{"formula": "CF2O adsorbed on Ru(0001)", "xc": "r2SCAN+rVV10//rev-vdW-DF2", "remark": "the same calculation in rev-vdW-DF2 missed its lab check; some starts fell apart, so it may be short-lived", "adsorption energy (negative if bound) [eV]": -1.12, "formation energy (against H2O(g), CH4(g), HF(g) and H2(g)) [eV]": 1.88}
{"formula": "gaseous Se(OEt)⁺", "case": "triplet, cation of: ethoxoselenium", "xc": "PBE0-D3(BJ)//ωB97X-D3(BJ)", "remark": "the singlet is spin-contaminated, so the true gap is probably about twice this", "electronic energy of the singlet relative to the triplet [eV]": 0.25}
{"formula": "amorphous Si3N4 with 4.3 NH2 and 4.3 NH per nm²", "case": "reaction N-H* + HfCp2Cl2 → N-Hf(C5H5)2Cl* + HCl (HfCp2Cl2 = dichlorobis(cyclopentadienyl)hafnium), 1.16 nm² cell, gas at 10 Pa", "xc": "transition-state theory on optB88-vdW//r2SCAN+rVV10", "remark": "not checked against measurements; its edge-sharing tetrahedra may be unusually reactive; one patch of a glass that a learned potential made; the adsorbed by-product has given its proton to another atom; the slab has a lower form", "Arrhenius activation energy of desorption of the gaseous product (250 °C) [eV]": 1.16, "log10 of the rate constant of desorption of the gaseous product in s⁻¹ (250 °C)": 5.4}
{"formula": "B-Y co-doped wurtzite AlN with 12.5% B and 12.5% Y on the cation sites", "case": "zero stress, one Al36B6Y6N48 special quasirandom structure (SQS)", "xc": "HSE06", "longitudinal sound speed along c at open circuit [km/s]": 9.19}
{"formula": "CF3C(O)CC(CF3)O/Rh(211)", "xc": "rev-vdW-DF2", "shortest bond from adsorbate O to surface Rh [Å]": 2.08, "shortest bond from adsorbate C to surface Rh [Å]": 2.02, "longest O-C bond length within the adsorbate [Å]": 1.38, "longest C-C bond length within the adsorbate [Å]": 1.54, "longest C-F bond length within the adsorbate [Å]": 1.36}
{"formula": "diamond cubic Si", "case": "Mo_{i}, neutral charge state", "xc": "r2SCAN + T-matrix and Boltzmann transport", "remark": "this method missed its lab check", "lattice thermal conductivity at 300 K (1e17 defects/cm³) [W/(m K)]": 164, "lattice thermal conductivity at 300 K (1e18 defects/cm³) [W/(m K)]": 161, "lattice thermal conductivity at 300 K (1e19 defects/cm³) [W/(m K)]": 134, "lattice thermal conductivity at 300 K (1e20 defects/cm³) [W/(m K)]": 68.6}
{"formula": "gas-phase reaction Ca(mmp)2 → Ca(mmp) + mmp", "case": "mmp: 1-methoxy-2-methyl-2-propoxo", "xc": "PBE0-D3(BJ)", "remark": "not checked against measurements", "bond dissociation enthalpy at 298 K [kJ/mol]": 435.4, "reaction entropy at 298 K and 1 bar [J/(mol K)]": 199}
{"formula": "gas-phase dissociative ionization e⁻ + HiPr-amd → (CH3)2CHNHC(CH3)NC(CH3)2 + H⁺ + 2 e⁻", "case": "parent molecule: N,N'-diisopropylacetamidine", "xc": "ωB97M-V//ωB97X-D3(BJ)", "thermochemical threshold energy at 0 K [eV]": 17.17}
{"formula": "bare α-Al2O3(0001)", "case": "reaction Al* + Hacac(g) → Al(acac)* + H* (on O) at a top Al atom (originally bonded to 3 O), 1.37 nm² cell", "xc": "r2SCAN+rVV10", "remark": "not checked against measurements", "reaction energy of the ligand's uptake [eV]": -3.13}
{"formula": "V_N near the Si3N4/Si(001) interface", "case": "0.2 Å deep in the a-Si3N4 layer measured from interface 2, bonded to 3 Si", "xc": "TASK", "remark": "one site in one model; one charge is only metastable; the same calculation in HSE06 missed its lab check", "transition level above valence band of Si (+3/+2) [eV]": -0.20}
{"formula": "the intermediate in the aqueous cleavage of the Si-O bond of Si(CH2Cl)(OH)2-OSiH3 (a cluster model of a low-k film or a silane's monolayer) by OH⁻", "case": "3 further explicit waters, etchant at 1 mol/L, associative path; at this point: adduct", "xc": "B3LYP-D4/C-PCM", "Si-O distance (bond to the leaving group) [Å]": 1.801}
{"formula": "gas-phase proton-transfer reaction BCl3 + HI → BCl2I + HCl", "xc": "PW6B95-D3(BJ)//ωB97X-D3(BJ)", "reaction enthalpy at 298 K [kJ/mol]": 27.7}
{"formula": "antipolar orthorhombic (Pbca) ZrO2 with Sc on 3.12% of the cation sites and Ta on 3.12% of the cation sites", "case": "stress-free, one quasi-random Zr30ScTaO64 cell", "xc": "HSE06 on r2SCAN+rVV10 geometries", "remark": "not checked against measurements", "computed band gap (counting any defect levels) [eV]": 5.2}
{"formula": "gas-phase ion-pair formation e⁻ + MnMe(CO)3 → Mn(CO)3⁺ + CH3⁻ + e⁻", "xc": "ωB97M-V//ωB97X-D3(BJ)", "remark": "not checked against measurements; a ground state's spin is unsure", "thermochemical threshold energy at 0 K [eV]": 8.31}
{"formula": "zinc-blende GaP", "case": "Sn_{P}, in the q = -1 charge state", "xc": "HSE06 (partly with r2SCAN force constants) + T-matrix", "remark": "not checked against measurements; the defect's scattering is probably a little low; a weak resonance can come from the cell's size", "resonant phonon-scattering frequency [THz]": 2.2}
{"formula": "Na adatom on porous free-standing graphene lacking one six-atom ring, with 6 in-plane O atoms taking the place of the rim atoms", "case": "at the site where it adsorbs", "xc": "r2SCAN+rVV10", "Bader charge of Na [e]": 0.95, "shortest Na-O distance [Å]": 2.63}
{"formula": "gaseous CF3CH=CF2", "case": "name: 1,1,3,3,3-pentafluoropropene", "xc": "binary-encounter-Bethe (BEB) theory on Hartree-Fock orbitals with an ωB97M-V threshold", "remark": "not checked against measurements", "electron-impact ionization rate coefficient (Maxwellian electrons, kT = 2 eV) [m³/s]": 5.1e-17, "electron-impact ionization rate coefficient (Maxwellian electrons, kT = 3 eV) [m³/s]": 5.1e-16, "electron-impact ionization rate coefficient (Maxwellian electrons, kT = 5 eV) [m³/s]": 4.5e-15, "electron-impact ionization rate coefficient (Maxwellian electrons, kT = 10 eV) [m³/s]": 3.5e-14}
{"formula": "gas-phase reaction AsEt → As + Et", "xc": "a collision-limit estimate on ωB97M(2)//PBE0-D3(BJ)", "remark": "not checked against measurements", "log10 of an upper bound on the high-pressure rate constant in s⁻¹ (200 °C)": -8.0, "log10 of an upper bound on the high-pressure rate constant in s⁻¹ (300 °C)": -3.7, "log10 of an upper bound on the high-pressure rate constant in s⁻¹ (400 °C)": -0.7}
{"formula": "Zn(C2H5)2 adsorbed on Ni(111)", "xc": "rev-vdW-DF2", "remark": "this method missed its lab check; some starts fell apart, so it may be short-lived", "adsorption energy (negative if bound) [eV]": -1.15, "formation energy (against Zn(s), CH4(g) and H2(g)) [eV]": 2.60}
{"formula": "orthorhombic Hf0.5Zr0.5O2 between W(001) electrodes with 6.0 more O per nm²", "case": "W atom (bonded to 1 O at 2.09 Å and 10 W at 2.73 to 3.23 Å; bonded to the added O; 3.1 Å into the electrode from the electrode's outer plane that the polarization points towards) at interstitial O (3.0 Å into the electrode from the electrode's outer plane that the polarization points towards) in a stack", "xc": "LAK ΔSCF on r2SCAN geometries", "remark": "atoms' shifts narrowly missed their lab check; one small model of the interface; the stack has a lower, rebuilt form", "core-level W 4f7/2 binding energy (from the Fermi level, calibrated to one measured line) [eV]": 31.39, "core-level W 4f binding-energy shift (relative to the mean line inside the electrode without the defect) [eV]": 0.35}
{"formula": "chlorine transfer from adsorbed SiH3Cl to the Si-terminated TiSi(210) surface (b < c < a setting) to form adsorbed SiH3", "xc": "rev-vdW-DF2", "remark": "this method missed its lab check", "activation barrier from the adsorbed reactant [eV]": 0.05, "energy of the transition state relative to the gas-phase reactant [eV]": -1.40}
{"formula": "Zn + Br system (two neutral atoms in free space)", "case": "state: lowest found, energy reference: free atoms", "xc": "scalar-relativistic ωB97M-V", "remark": "not checked against measurements", "interaction energy (0.6 Å apart) [eV]": 936.9, "interaction energy (0.7 Å apart) [eV]": 544.0, "interaction energy (0.8 Å apart) [eV]": 306.0, "interaction energy (0.9 Å apart) [eV]": 179.6, "interaction energy (1 Å apart) [eV]": 109.8, "interaction energy (1.1 Å apart) [eV]": 69.09}
{"formula": "C", "sg": "Fd-3m, No. 227", "case": "(Ge_{C}–O_{C}) defect complex, charge -2, atom: O with 1 C at 1.26 Å and 1 Ge at 1.70 Å, part of the defect", "xc": "PBEsol ΔSCF on r2SCAN geometries", "remark": "such values missed their lab check", "core-level O 1s binding-energy shift (relative to interstitial O at charge 0) [eV]": -4.04}
{"formula": "gaseous Ru(PhEt)(C4H6)", "case": "name: (butadiene)(ethylbenzene)ruthenium", "xc": "r2SCAN-D4//ωB97X-D3(BJ)", "remark": "not checked against measurements", "vertical ionization energy [eV]": 6.76, "adiabatic ionization energy [eV]": 6.19}
{"formula": "aqueous half-reaction [MnCl(H2O)5]²⁺ + e⁻ ⇌ [MnCl(H2O)5]⁺", "xc": "ωB97M-V/SMD//B3LYP-D4 with 12 explicit outer waters", "remark": "the method's mean absolute error on like measurements is 0.19 V", "standard reduction potential vs SHE [V]": 1.52}
{"formula": "adsorbed NH2 on the Si0.5Ge0.5(100)-2×1 surface with singly H-terminated dimers (one H per dimer atom)", "case": "undissociated, 0.82 molecules/nm²", "xc": "ωB97M-V//r2SCAN+rVV10", "remark": "not checked against measurements; one random arrangement of the alloy; a bond of the surface opens", "adsorption energy (negative if bound) [eV]": -1.99}
{"formula": "Li + Kr system (two neutral atoms in free space)", "case": "state: lowest found, energy reference: free atoms", "xc": "scalar-relativistic Hartree-Fock", "remark": "not checked against measurements", "interaction energy (0.1 Å apart) [eV]": 7569.6, "interaction energy (0.125 Å apart) [eV]": 5256.6, "interaction energy (0.15 Å apart) [eV]": 3808.4, "interaction energy (0.2 Å apart) [eV]": 2183.8, "interaction energy (0.25 Å apart) [eV]": 1379.5, "interaction energy (0.3 Å apart) [eV]": 942.6}
{"formula": "H2O on clean anatase TiO2(101)", "case": "undissociated, 0.86 molecules/nm²", "xc": "r2SCAN+rVV10", "deformation energy of the surface [eV]": 0.23, "deformation energy of the adsorbate [eV]": 0.01, "interaction energy of the deformed adsorbate and surface [eV]": -1.28, "nonlocal dispersion term of the adsorption energy [eV]": -0.13, "zero-point energy change on adsorption [eV]": 0.11, "highest harmonic wavenumber of the adsorbate [cm-1]": 3720}
{"formula": "p(2×2)-O/Ir(111) (0.25 ML, fcc hollow)", "case": "C atom (bonded to 3 H and N; one of 8 alike) of intact adsorbed Sn(NMe2)4, at a coverage of 0.98/nm²", "xc": "RPBE ΔSCF on r2SCAN+rVV10 geometries", "remark": "its lab check passed, but had no case like this; partly dissociated, with a bond stretched by over 18%", "core-level C 1s binding energy (from the Fermi level, calibrated to one measured line) [eV]": 284.32}
{"formula": "gas-phase dissociative ionization e⁻ + tBuI → CH3CICH3⁺ + CH3 + 2 e⁻", "case": "parent molecule: tert-butyl iodide", "xc": "PBE0-D3(BJ)//ωB97X-D3(BJ)", "thermochemical threshold energy at 0 K [eV]": 10.68}
{"formula": "a regular Al-O bond near the interface of amorphous Al2O3 on amorphous In3GaZn2O8", "case": "2.8 Å into the amorphous Al2O3 from interface 2, total charge 0, reaction: among the atoms of Al-O + HF, a step that breaks O-Al, Al-O, Al-O and O-H and forms Al-O, Al-O and O-H", "xc": "HSE06", "remark": "one path at one site in one model; a more direct path may be much lower; more than one step, with one saddle converged; not checked against measurements", "forward barrier [eV]": 0.53, "reverse barrier [eV]": 1.00}
{"formula": "the aqueous reaction Cl2 + GeH2(GeH3)2 → HCl + GeHCl(GeH3)2", "case": "undissociated molecules at 1 mol/L in pure water, no explicit solvent", "xc": "PBE0-D3(BJ)/SMD//B3LYP-D4", "remark": "checked against only a few measurements", "Gibbs energy of reaction at 25 °C [kJ/mol]": -260.4}